Calculated properties

## orthorhombic MnNi₃Te₂Se₂ [Cmm2, orthorhombic]
LDA results
remark: doubtful: it includes the strain energy of another functional's geometry
ΔH_mix relative to MnNi₃Se₄ (P4̄3m) and MnNi₃Te₄ (P4̄3m): 4.666 meV per atom